Calculated properties

Compound; Space group; Theory; Remark; Energy of mixing ΔE_mix (reference states: CaAl4 and CaGa4, both in space group I4/mmm) [meV/atom]
orthorhombic GaAl7Ca2; No. 21; HSE06; doubtful: it includes the strain energy of another functional's geometry; 7.259
orthorhombic Ga7AlCa2; No. 21; HISS; doubtful: it includes the strain energy of another functional's geometry; -15.29
orthorhombic Ga5Al3Ca2; No. 21; HSE06; doubtful: it includes the strain energy of another functional's geometry; -48.38